First-principles data

An O atom (bonded to 2 Ga and 1 Zn at 1.83 to 1.94 Å) in low-density a-InGaZnO₄ (ρ = 4.75 g/cm³) (quenched structure 7, no defects) was studied in r2SCAN with semicore states (remark: such values missed their lab check; a learned potential made the glass), where its quadrupole coupling C_Q of ¹⁷O equals 5.70 MHz.
Within HSE06 on r2SCAN geometries, an O atom (bonded to 2 In and 1 Ga; 3.09 Å from the defect) at interstitial H (charge -1; as H on metal; nearest metals Ga at 1.5 Å, Ga at 3.0 Å, In at 3.0 Å, Ga at 3.1 Å and Ga at 3.2 Å) in a-InGaO (In:Ga = 3:1) (remark: such values missed their lab check; a learned potential made the glass; usually not the lowest form at this charge) is found to have a quadrupole coupling C_Q of ¹⁷O of 5.16 MHz.
Within r2SCAN with semicore states, an O atom (bonded to 4 In at 2.08 to 2.26 Å) in amorphous In2O3 (defect-free, quenched sample 3) (remark: such values missed their lab check; a learned potential made the glass) is found to have a quadrupole coupling C_Q of ¹⁷O of 1.63 MHz.
Within LAK on r2SCAN geometries, an O atom (bonded to 3 In and 1 Zn; 2.76 Å from the defect) at interstitial H (charge -1; as H on metal; nearest metals Zn at 1.7 Å, Zn at 1.8 Å, In at 2.4 Å, In at 3.2 Å and Ga at 3.2 Å) in amorphous In-Ga-Zn-O (In:Ga:Zn = 4:2:3) (remark: such values missed their lab check; a learned potential made the glass; usually not the lowest form at this charge; includes a lasting rearrangement of the glass) is found to have a quadrupole coupling C_Q of ¹⁷O of 1.94 MHz.
An O atom (bonded to 1 In and 2 Ga; 3.70 Å from the defect) at an O vacancy holding one H (charge +1; as H on metal; the missing O was bonded to 3 Ga; nearest metals Ga at 1.7 Å, Ga at 2.7 Å, Zn at 3.2 Å, Ga at 3.3 Å and Zn at 3.5 Å) in amorphous In-Ga-Zn-O (In:Ga:Zn = 1:2:1) was studied in HSE06 on r2SCAN geometries (remark: such values missed their lab check; a learned potential made the glass), where its quadrupole coupling C_Q of ¹⁷O equals 5.88 MHz.
An O atom (bonded to 1 In, 1 Ga and 1 Zn; 2.92 Å from the defect) at an O vacancy holding two H (charge +2; as one H on metal and a hydroxyl; the missing O was bonded to 2 In, 1 Ga and 1 Zn; nearest metals Ga at 1.7 Å, In at 2.2 Å, Zn at 2.6 Å, In at 2.7 Å and Ga at 3.7 Å) in amorphous In-Ga-Zn-O (In:Ga:Zn = 1:3:2) was studied in LAK on r2SCAN geometries (remark: such values missed their lab check; a learned potential made the glass), where its quadrupole coupling C_Q of ¹⁷O equals 4.49 MHz.
Within HSE06 on r2SCAN geometries, an O atom (bonded to 2 In, 1 Ga and 1 Zn; to 2 In and 1 Ga without the defect; 2.77 Å from the defect) at interstitial H (charge +1; as a hydroxyl; nearest metals Zn at 2.5 Å, In at 2.7 Å, Zn at 2.7 Å, In at 2.8 Å and Zn at 2.8 Å) in amorphous In-Ga-Zn-O (In:Ga:Zn = 3:1:1) (remark: such values missed their lab check; a learned potential made the glass) is found to have a quadrupole coupling C_Q of ¹⁷O of 3.01 MHz.
An O atom (bonded to 2 In and 1 Ga; 3.23 Å from the defect) at interstitial H (charge -1; as a hydroxyl; nearest metals Zn at 2.4 Å, In at 2.5 Å, In at 2.5 Å, In at 2.6 Å and In at 2.9 Å) in amorphous In-Ga-Zn-O (In:Ga:Zn = 2:3:1) was studied in HSE06 on r2SCAN geometries (remark: such values missed their lab check; a learned potential made the glass; metals trap two of the electrons, and in HSE06 such forms are almost never as stable as charge +1; includes a lasting rearrangement of the glass), where its quadrupole coupling C_Q of ¹⁷O equals 5.02 MHz.
Within HSE06 on r2SCAN geometries, an O atom (bonded to 2 In, 1 Ga and 1 Zn; 2.81 Å from the defect) at interstitial H (charge -1; as H on metal; nearest metals Ga at 1.6 Å, Zn at 1.9 Å, Zn at 2.3 Å, In at 3.0 Å and Zn at 3.2 Å) in amorphous In-Ga-Zn oxide (In:Ga:Zn = 1:1:2) (remark: such values missed their lab check; a learned potential made the glass; usually not the lowest form at this charge; includes a lasting rearrangement of the glass) is found to have a quadrupole coupling C_Q of ¹⁷O of -2.17 MHz.
An O atom (bonded to 4 Zn; 2.97 Å from the defect) at interstitial H (charge -1; as H on metal; nearest metals Zn at 1.6 Å, Zn at 1.9 Å, Zn at 2.4 Å, Zn at 2.4 Å and Zn at 2.9 Å) in a-InZnO (In:Zn = 1:5) was studied in LAK on r2SCAN geometries (remark: such values missed their lab check; a learned potential made the glass; usually not the lowest form at this charge), where its quadrupole coupling C_Q of ¹⁷O equals -1.90 MHz.
An O atom (bonded to 1 In and 3 Zn; 3.14 Å from the defect) at interstitial H (charge -1; as H on metal; nearest metals In at 1.8 Å, In at 2.0 Å, Zn at 3.0 Å, Zn at 3.0 Å and Zn at 3.2 Å) in amorphous In-Ga-Zn-O (In:Ga:Zn = 1:1:4) was studied in HSE06 on r2SCAN geometries (remark: such values missed their lab check; a learned potential made the glass; usually not the lowest form at this charge; includes a lasting rearrangement of the glass), where its quadrupole coupling C_Q of ¹⁷O equals 1.96 MHz.
An O atom (neighbours Ga at 1.84 Å (which has 4 O), Ga at 1.87 Å (5 O), Zn at 2.08 Å (4 O), Zn at 2.17 Å (5 O); 2.47 Å from the defect) at an O vacancy (charge +2; the missing O was bonded to 3 Ga; nearest metals Ga at 2.4 Å, Ga at 2.5 Å, Ga at 2.6 Å, Ga at 2.8 Å and Zn at 3.0 Å) in amorphous Ga-Zn oxide (Ga:Zn = 2:1) was studied in DFT-r2SCAN (remark: such values missed their lab check; a learned potential made the glass; includes a lasting rearrangement of the glass), where its quadrupole coupling C_Q of ¹⁷O equals 3.19 MHz and its field-gradient asymmetry η equals 0.27.
An O atom (bonded to 2 In and 2 Ga; 3.81 Å from the defect) at an O vacancy holding one H (charge +1; as H on metal; the missing O was bonded to 4 In; nearest metals In at 2.1 Å, In at 2.3 Å, In at 2.3 Å, In at 2.5 Å and Ga at 3.5 Å) in amorphous In-Ga-Zn oxide (In:Ga:Zn = 3:1:2) was studied in LAK on r2SCAN geometries (remark: such values missed their lab check; a learned potential made the glass), where its quadrupole coupling C_Q of ¹⁷O equals 3.54 MHz.
Within LAK on r2SCAN geometries, an O atom (bonded to 2 In and 1 Ga; to 3 In and 1 Ga without the defect; 3.96 Å from the defect) at interstitial H (charge -1; as a hydroxyl; nearest metals In at 2.4 Å, Ga at 2.5 Å, In at 2.5 Å, In at 2.7 Å and Ga at 3.0 Å) in a-InGaO (In:Ga = 1:1) (remark: such values missed their lab check; a learned potential made the glass; metals trap two of the electrons, and in HSE06 such forms are almost never as stable as charge +1; includes a lasting rearrangement of the glass) is found to have a quadrupole coupling C_Q of ¹⁷O of 4.50 MHz.
An O atom (bonded to 4 In; 3.23 Å from the defect) at interstitial H (charge -1; as H on metal; nearest metals In at 1.9 Å, In at 2.2 Å, In at 2.5 Å, In at 3.4 Å and In at 3.6 Å) in amorphous In-Ga-Zn-O (In:Ga:Zn = 10:1:1) was studied in HSE06 on r2SCAN geometries (remark: such values missed their lab check; a learned potential made the glass; usually not the lowest form at this charge; includes a lasting rearrangement of the glass), where its quadrupole coupling C_Q of ¹⁷O equals 1.99 MHz.
Within HSE06 on r2SCAN geometries, an O atom (bonded to 3 In and 1 Zn; 3.66 Å from the defect) at interstitial H (charge +1; as a hydroxyl; nearest metals In at 2.6 Å, Ga at 2.6 Å, In at 2.7 Å, Ga at 2.8 Å and In at 2.8 Å) in amorphous In-Ga-Zn oxide (In:Ga:Zn = 2:1:1) (remark: such values missed their lab check; a learned potential made the glass) is found to have a quadrupole coupling C_Q of ¹⁷O of 2.37 MHz.
Within DFT-r2SCAN, an O atom (bonded to 1 In and 3 Zn; 2.99 Å from the defect) at interstitial H (charge -1; as H on metal; nearest metals In at 2.0 Å, In at 2.1 Å, Zn at 2.4 Å, Zn at 2.6 Å and Zn at 2.7 Å) in a-InZnO (In:Zn = 1:3) (remark: such values missed their lab check; a learned potential made the glass; usually not the lowest form at this charge) is found to have a quadrupole coupling C_Q of ¹⁷O of -2.56 MHz and a field-gradient asymmetry η of 0.87.
Within HSE06 on r2SCAN geometries, an O atom (bonded to 4 In; 3.71 Å from the defect) at an O vacancy holding one H (charge -1; as H on metal; the missing O was bonded to 1 In, 1 Ga and 1 Zn; nearest metals In at 1.7 Å, In at 2.0 Å, In at 2.3 Å, Zn at 2.3 Å and Zn at 3.7 Å) in amorphous In-Ga-Zn-O (In:Ga:Zn = 5:1:6) (remark: such values missed their lab check; a learned potential made the glass; the structure isn't a minimum in HSE06; metals trap two of the electrons, and in HSE06 such forms are almost never as stable as charge +1) is found to have a quadrupole coupling C_Q of ¹⁷O of -2.60 MHz.
Within LAK on r2SCAN geometries, an O atom (bonded to 3 Ga; 3.96 Å from the defect) at interstitial H (charge -1; as a hydroxyl; nearest metals Ga at 2.5 Å, In at 2.6 Å, Ga at 2.7 Å, Ga at 3.0 Å and Ga at 3.1 Å) in a-InGaO (In:Ga = 1:5) (remark: such values missed their lab check; a learned potential made the glass; metals trap two of the electrons, and in HSE06 such forms are almost never as stable as charge +1) is found to have a quadrupole coupling C_Q of ¹⁷O of 6.47 MHz.